LiF [P63/mmc, no. 194], partner: Li(001), face: (1 0 0)
functional: DFT-PBEsol
Wad on Li(001) (PBEsol): 0.33 J m-2